Calculated properties

- CaZn7O8 (space group P3m1): r2SCAN dominant Raman mode frequency 532 cm^-1, percentage share of the strongest Raman line in the spectrum's area 15, absolute Raman efficiency of the dominant peak 19 ×10⁻⁹ per cm per sr, total Raman scattering efficiency 130 ×10⁻⁹ per cm per sr, average electronic dielectric constant 4.16
- MoP2O8 (space group P21212): r²SCAN+rVV10 and r²SCAN dominant Raman mode frequency 1028 cm^-1, percentage share of the strongest Raman line in the spectrum's area 34, absolute Raman efficiency of the dominant peak 200 ×10⁻⁹ per cm per sr, total Raman scattering efficiency 600 ×10⁻⁹ per cm per sr, average electronic dielectric constant 2.97
- LiBa4CuO4(CO3)2 (space group I-42m): r2SCAN dominant Raman mode frequency 580 cm^-1, percentage share of the strongest Raman line in the spectrum's area 53, absolute Raman efficiency of the dominant peak 630 ×10⁻⁹ per cm per sr, total Raman scattering efficiency 1200 ×10⁻⁹ per cm per sr, average electronic dielectric constant 3.65
- Pb15TiO17 (space group Pmm2): r²SCAN+rVV10 and r²SCAN dominant Raman mode frequency 149 cm^-1, percentage share of the strongest Raman line in the spectrum's area 44, absolute Raman efficiency of the dominant peak 1100 ×10⁻⁹ per cm per sr, total Raman scattering efficiency 2600 ×10⁻⁹ per cm per sr, average electronic dielectric constant 6.09
- Sr4BiSbO (space group I4mm): r²SCAN+rVV10 and r²SCAN dominant Raman mode frequency 136 cm^-1, percentage share of the strongest Raman line in the spectrum's area 20, absolute Raman efficiency of the dominant peak 220 ×10⁻⁹ per cm per sr, total Raman scattering efficiency 1100 ×10⁻⁹ per cm per sr, average electronic dielectric constant 7.61
- BaZnPF (space group P4/nmm): r2SCAN dominant Raman mode frequency 211 cm^-1, percentage share of the strongest Raman line in the spectrum's area 26, absolute Raman efficiency of the dominant peak 270 ×10⁻⁹ per cm per sr, total Raman scattering efficiency 1100 ×10⁻⁹ per cm per sr, average electronic dielectric constant 6.39
- kyanite (Al2SiO5) (space group P-1): r2SCAN dominant Raman mode frequency 488 cm^-1, percentage share of the strongest Raman line in the spectrum's area 12, absolute Raman efficiency of the dominant peak 5.2 ×10⁻⁹ per cm per sr, total Raman scattering efficiency 43 ×10⁻⁹ per cm per sr, average electronic dielectric constant 2.92
- NiAs-type PtSb: r2SCAN dominant Raman mode frequency 131 cm^-1
- hexagonal YGaO3 (space group P63cm): r2SCAN dominant Raman mode frequency 663 cm^-1, percentage share of the strongest Raman line in the spectrum's area 22, absolute Raman efficiency of the dominant peak 36 ×10⁻⁹ per cm per sr, total Raman scattering efficiency 160 ×10⁻⁹ per cm per sr, average electronic dielectric constant 3.90
- RuAsP (space group Pmn21): r2SCAN dominant Raman mode frequency 226 cm^-1, percentage share of the strongest Raman line in the spectrum's area 37, absolute Raman efficiency of the dominant peak 4800 ×10⁻⁹ per cm per sr, total Raman scattering efficiency 13000 ×10⁻⁹ per cm per sr, average electronic dielectric constant 18.70
- Zr2Se3S (space group Pmn21): r²SCAN+rVV10 and r²SCAN dominant Raman mode frequency 225 cm^-1, percentage share of the strongest Raman line in the spectrum's area 45, absolute Raman efficiency of the dominant peak 5200 ×10⁻⁹ per cm per sr, total Raman scattering efficiency 11000 ×10⁻⁹ per cm per sr, average electronic dielectric constant 9.65
- chalcopyrite magnesium germanium arsenide: r2SCAN dominant Raman mode frequency 110 cm^-1, percentage share of the strongest Raman line in the spectrum's area 25, absolute Raman efficiency of the dominant peak 2200 ×10⁻⁹ per cm per sr, total Raman scattering efficiency 8600 ×10⁻⁹ per cm per sr, average electronic dielectric constant 10.03
- LaV3O9 (space group C2221): r2SCAN dominant Raman mode frequency 995 cm^-1, percentage share of the strongest Raman line in the spectrum's area 22, absolute Raman efficiency of the dominant peak 350 ×10⁻⁹ per cm per sr, total Raman scattering efficiency 1600 ×10⁻⁹ per cm per sr, average electronic dielectric constant 3.67
- Ag2GaAlO4 (space group P-3m1): r2SCAN dominant Raman mode frequency 688 cm^-1, percentage share of the strongest Raman line in the spectrum's area 66, absolute Raman efficiency of the dominant peak 270 ×10⁻⁹ per cm per sr, total Raman scattering efficiency 400 ×10⁻⁹ per cm per sr, average electronic dielectric constant 5.44
- NaSr3Be3(BO3)3F4 (space group R3m): r2SCAN dominant Raman mode frequency 996 cm^-1, percentage share of the strongest Raman line in the spectrum's area 18, absolute Raman efficiency of the dominant peak 6.8 ×10⁻⁹ per cm per sr, total Raman scattering efficiency 38 ×10⁻⁹ per cm per sr, average electronic dielectric constant 2.49
- ZnGa2Se2S2 (space group P1): r2SCAN dominant Raman mode frequency 178 cm^-1, percentage share of the strongest Raman line in the spectrum's area 43, absolute Raman efficiency of the dominant peak 1300 ×10⁻⁹ per cm per sr, total Raman scattering efficiency 3000 ×10⁻⁹ per cm per sr, average electronic dielectric constant 6.11
- palladium selenate (space group C2/c): r2SCAN dominant Raman mode frequency 408 cm^-1, percentage share of the strongest Raman line in the spectrum's area 20, absolute Raman efficiency of the dominant peak 830 ×10⁻⁹ per cm per sr, total Raman scattering efficiency 4100 ×10⁻⁹ per cm per sr, average electronic dielectric constant 4.09
- La2CrO6 (space group C2/c): r2SCAN dominant Raman mode frequency 922 cm^-1, percentage share of the strongest Raman line in the spectrum's area 39, absolute Raman efficiency of the dominant peak 1500 ×10⁻⁹ per cm per sr, total Raman scattering efficiency 3800 ×10⁻⁹ per cm per sr, average electronic dielectric constant 4.56
- ZnGaAlTe2Se2 (space group P1): r²SCAN+rVV10 and r²SCAN dominant Raman mode frequency 123 cm^-1, percentage share of the strongest Raman line in the spectrum's area 56, absolute Raman efficiency of the dominant peak 4400 ×10⁻⁹ per cm per sr, total Raman scattering efficiency 7900 ×10⁻⁹ per cm per sr, average electronic dielectric constant 7.26
- indium fluoride (space group R-3c): r2SCAN dominant Raman mode frequency 227 cm^-1, percentage share of the strongest Raman line in the spectrum's area 90, absolute Raman efficiency of the dominant peak 60 ×10⁻⁹ per cm per sr, total Raman scattering efficiency 67 ×10⁻⁹ per cm per sr, average electronic dielectric constant 2.23
- MgGaAlTeSe3 (space group P1): r²SCAN+rVV10 and r²SCAN dominant Raman mode frequency 121 cm^-1, percentage share of the strongest Raman line in the spectrum's area 32, absolute Raman efficiency of the dominant peak 1400 ×10⁻⁹ per cm per sr, total Raman scattering efficiency 4300 ×10⁻⁹ per cm per sr, average electronic dielectric constant 5.89
- strontium tellurate (space group Pbcn): r2SCAN dominant Raman mode frequency 783 cm^-1, percentage share of the strongest Raman line in the spectrum's area 35, absolute Raman efficiency of the dominant peak 190 ×10⁻⁹ per cm per sr, total Raman scattering efficiency 530 ×10⁻⁹ per cm per sr, average electronic dielectric constant 3.12
- beta-CdP2 (space group P43212): r2SCAN dominant Raman mode frequency 90 cm^-1, percentage share of the strongest Raman line in the spectrum's area 14, absolute Raman efficiency of the dominant peak 390 ×10⁻⁹ per cm per sr, total Raman scattering efficiency 2700 ×10⁻⁹ per cm per sr, average electronic dielectric constant 8.88 [measured: CdP2 (tetragonal): electronic permittivity 8.1 (single crystal, in the basal plane, 300 K, infrared reflectivity oscillator fit)]
- Li6O(PO4)Br (space group F-43m): r2SCAN dominant Raman mode frequency 932 cm^-1, percentage share of the strongest Raman line in the spectrum's area 54, absolute Raman efficiency of the dominant peak 35 ×10⁻⁹ per cm per sr, total Raman scattering efficiency 66 ×10⁻⁹ per cm per sr, average electronic dielectric constant 2.73
- BaBe2(BO3)2 (space group Fddd): r2SCAN dominant Raman mode frequency 1031 cm^-1, percentage share of the strongest Raman line in the spectrum's area 19, absolute Raman efficiency of the dominant peak 9.8 ×10⁻⁹ per cm per sr, total Raman scattering efficiency 51 ×10⁻⁹ per cm per sr, average electronic dielectric constant 2.83
- BiIn3S4 (space group Cc): r²SCAN+rVV10 and r²SCAN dominant Raman mode frequency 143 cm^-1, percentage share of the strongest Raman line in the spectrum's area 12, absolute Raman efficiency of the dominant peak 6400 ×10⁻⁹ per cm per sr, total Raman scattering efficiency 54000 ×10⁻⁹ per cm per sr, average electronic dielectric constant 9.55
- K2ThF6 (space group P-62m): r2SCAN dominant Raman mode frequency 446 cm^-1, percentage share of the strongest Raman line in the spectrum's area 34, absolute Raman efficiency of the dominant peak 17 ×10⁻⁹ per cm per sr, total Raman scattering efficiency 49 ×10⁻⁹ per cm per sr, average electronic dielectric constant 2.26
- ZnInGaTe3S (space group P1): r²SCAN+rVV10 and r²SCAN dominant Raman mode frequency 100 cm^-1, percentage share of the strongest Raman line in the spectrum's area 31, absolute Raman efficiency of the dominant peak 5700 ×10⁻⁹ per cm per sr, total Raman scattering efficiency 18000 ×10⁻⁹ per cm per sr, average electronic dielectric constant 8.03
- Ag2AlSbS4 (space group P1): r2SCAN dominant Raman mode frequency 265 cm^-1, percentage share of the strongest Raman line in the spectrum's area 13, absolute Raman efficiency of the dominant peak 1900 ×10⁻⁹ per cm per sr, total Raman scattering efficiency 14000 ×10⁻⁹ per cm per sr, average electronic dielectric constant 7.44
- CaSi6N8 (space group Imm2): r2SCAN dominant Raman mode frequency 123 cm^-1, percentage share of the strongest Raman line in the spectrum's area 27, absolute Raman efficiency of the dominant peak 49 ×10⁻⁹ per cm per sr, total Raman scattering efficiency 180 ×10⁻⁹ per cm per sr, average electronic dielectric constant 4.26
- Heusler LiAg2Sn: r2SCAN dominant Raman mode frequency 83 cm^-1
- SrCaSi2P4 (space group I-4): r2SCAN dominant Raman mode frequency 220 cm^-1, percentage share of the strongest Raman line in the spectrum's area 22, absolute Raman efficiency of the dominant peak 650 ×10⁻⁹ per cm per sr, total Raman scattering efficiency 3000 ×10⁻⁹ per cm per sr, average electronic dielectric constant 8.59